- ZrGeTe4 [Cmc21]: HSE06+D3 E$_{form}$ -0.63 eV atom⁻¹